Simulation summary

With r2SCAN+rVV10, we obtain for the reaction Hf-O + H2S → Hf-SH + H-O of one molecule with one Hf-O bond in amorphous HfO2 (at one 2.01 Å bond picked as typical, with the attacked Hf bonded to 5 O, and the leaving O to 3 Hf at angles of 104° and 137° to the bond, with the molecule beside it, before it reacts) (remark: a learned potential made the glass; other bonds change too) a Bader charge of the attacked Hf of 2.56 e, a Bader charge of the leaving O of -1.30 e, a Bader charge of the molecule's S of 0.06 e and a Bader charge of the transferred H of -0.01 e.